First-principles data

Crystal	Space group	Method	Result
Cd3HgSe4	R3m	DFT-r2SCAN	density ρ 6.106 g cm⁻³; average nearest-neighbor distance 2.659 Å; unit-cell edge length a 4.348 Å; c-axis length 42.53 Å; average distance from the Se site to its 4 nearest neighbors 2.661 Å
Lu4NO3	Pm-3m	DFT-HSE06	lowest optical phonon frequency at Γ (imaginary shown as negative) 118.4 cm^-1